Relaxed structures from a DFT study of vanadium (V, which isn't a vacancy) on Si's site next to interstitial C in SiC (P63mc); 4H polytype, on the Si site with 4 C at 1.88 to 1.89 Å

They can include metastable forms, forms that only their symmetry keeps from distorting, and reference structures, such as a clean host or a free molecule. Many lattices were held, and may come from another functional. Learned potentials proposed many of the starting structures, and made any amorphous part.

A supercell with the defect (81 C, 79 Si and 1 V atoms, charge +3), relaxed in r2SCAN:
161
Lattice="-6.1558 10.6622 0 7.6948 -2.6655 -10.0772 -12.3116 -5.3311 0" pbc="T T T"
Si -0.002 -5.328 -10.07
Si -4.606 -2.673 -10.073
Si -6.14 -0.008 -10.062
Si -7.686 2.658 -10.071
Si -4.601 2.663 -10.06
Si -3.079 5.334 -10.076
Si 3.07 5.329 -10.07
C -6.169 -5.324 -8.163
C -3.085 -5.337 -8.197
C -4.621 -2.667 -8.186
C -1.549 -2.667 -8.192
C 1.517 -2.705 -8.222
C -7.67 -2.628 -8.218
C 4.6 -2.648 -8.164
C -9.243 0.008 -8.187
C -6.154 0.01 -8.183
C -3.097 0.005 -8.192
C -0.066 0.02 -8.233
C -10.776 2.673 -8.194
C -7.698 2.664 -8.19
C -4.618 2.672 -8.182
C -1.553 2.677 -8.194
C 1.488 2.717 -8.235
C -6.166 5.324 -8.188
C -3.087 5.341 -8.187
C -0.021 5.355 -8.195
C 3.03 0.03 -8.146
Si 1.371 -0.963 -7.695
Si 3.057 1.962 -7.696
Si -4.609 -6.225 -7.555
Si -3.084 -3.56 -7.561
Si -0.031 -3.577 -7.56
Si -6.151 -3.538 -7.555
Si -7.69 -0.851 -7.558
Si -4.625 -0.885 -7.554
Si -1.586 -0.891 -7.566
Si 4.623 -0.888 -7.649
Si -9.235 1.784 -7.556
Si -6.155 1.785 -7.554
Si -3.089 1.78 -7.556
Si -0.03 1.795 -7.578
Si -7.702 4.436 -7.558
Si -4.625 4.444 -7.555
Si -1.551 4.452 -7.561
Si 1.513 4.485 -7.566
Si -3.093 7.101 -7.555
Si 0.003 7.117 -7.557
V 2.875 0.121 -6.085
C -9.268 -3.384 -5.752
C -6.164 -3.558 -5.66
C -3.082 -3.556 -5.667
C -10.791 -0.861 -5.674
C -7.69 -0.871 -5.666
C -4.628 -0.888 -5.662
C -1.573 -0.886 -5.673
C 1.378 -0.942 -5.748
C -12.311 1.786 -5.662
C -9.235 1.779 -5.664
C -6.159 1.784 -5.662
C -3.088 1.78 -5.663
C -0.017 1.787 -5.68
C -10.771 4.438 -5.662
C -7.7 4.439 -5.666
C -4.623 4.447 -5.661
C -1.547 4.451 -5.665
C -6.17 7.096 -5.665
C -3.081 7.121 -5.658
C -7.738 -6.194 -5.342
Si -6.049 -5.286 -4.964
Si -4.603 -2.654 -5.034
Si -1.548 -2.664 -5.04
Si -7.669 -2.63 -5.038
Si -9.237 0.007 -5.039
Si -6.152 0.013 -5.037
Si -3.097 0.006 -5.038
Si -0.071 0.023 -5.043
Si -10.762 2.66 -5.027
Si -7.695 2.666 -5.038
Si -4.622 2.667 -5.039
Si -1.561 2.674 -5.043
Si 1.484 2.712 -5.042
Si -9.219 5.336 -5.036
Si -6.163 5.32 -5.038
Si -3.086 5.317 -5.034
Si -0.01 5.329 -5.033
Si -1.529 7.887 -4.964
Si -4.638 7.959 -5.038
C -8.689 -5.649 -4.451
C -10.752 -2.683 -3.17
C -7.697 -2.689 -3.157
C -9.229 -0.01 -3.155
C 0.017 -0.01 -3.17
C -1.534 2.661 -3.152
C -9.219 5.331 -3.154
C -6.152 5.331 -3.15
C -7.69 8.001 -3.155
C -4.602 8.009 -3.156
C -9.098 -5.411 -3.125
C -4.609 -2.667 -3.149
C -12.296 -0.022 -3.148
C -6.153 -0.003 -3.15
C -3.073 0.002 -3.148
C -13.82 2.617 -3.111
C -10.763 2.655 -3.148
C -7.692 2.664 -3.149
C -4.616 2.664 -3.147
C -12.256 5.328 -3.111
C -3.071 5.326 -3.145
Si -10.749 -4.46 -2.562
Si -7.589 -4.429 -2.453
Si -12.305 -1.795 -2.519
Si -9.225 -1.781 -2.52
Si -6.144 -1.777 -2.526
Si -3.072 -1.771 -2.519
Si -13.826 0.844 -2.497
Si -10.761 0.877 -2.515
Si -7.694 0.885 -2.527
Si -4.614 0.888 -2.525
Si -1.533 0.888 -2.523
Si -15.351 3.452 -2.453
Si -12.279 3.535 -2.492
Si -3.077 3.546 -2.524
Si -9.227 3.555 -2.525
Si -6.154 3.552 -2.528
Si -10.727 6.228 -2.495
Si -7.69 6.224 -2.528
Si -4.614 6.21 -2.526
Si -6.153 8.88 -2.521
C -10.749 -4.46 -0.661
C -12.306 -1.789 -0.621
C -9.231 -1.783 -0.629
C -6.159 -1.787 -0.637
C -13.835 0.88 -0.618
C -10.771 0.885 -0.623
C -7.699 0.887 -0.633
C -4.62 0.889 -0.615
C -1.533 0.887 -0.624
C -15.382 3.537 -0.598
C -12.308 3.554 -0.613
C -9.246 3.563 -0.637
C -6.161 3.558 -0.617
C -3.076 3.554 -0.614
C -13.836 6.219 -0.598
C -10.766 6.227 -0.612
C -7.707 6.232 -0.64
C -4.615 6.224 -0.633
C -9.238 8.895 -0.62
C -6.154 8.885 -0.629
Si -10.763 -2.679 -0.011
Si -15.378 0.014 -0.029
Si -9.237 -0.004 -0.005
Si -6.169 -0.017 -0.036
Si -3.076 0.004 -0.014
Si -10.773 2.663 0
Si -7.723 2.67 -0.041
Si -4.621 2.667 -0.049
Si -1.534 2.66 -0.012
Si -18.455 5.327 -0.012
Si -9.236 5.336 -0.004
Si -6.176 5.353 -0.042
Si -7.7 8.005 -0.008
